Q: What does rev-vdW-DF2 give for the surface reaction IrO(hfac)(ads) → IrO(ads) + hfac(ads) on Ir(111) (hfac: hexafluoroacetylacetonate)?
A: The stretched Ir-O bond length in the TS geometry (bond breaking) is 2.25 Å, the imaginary frequency of the transition state (magnitude, rigid slab) is 41 cm⁻¹, the net adsorbate charge at the transition state from Bader analysis is -0.67 e and the ZPE difference between transition state and initial state is -0.02 eV.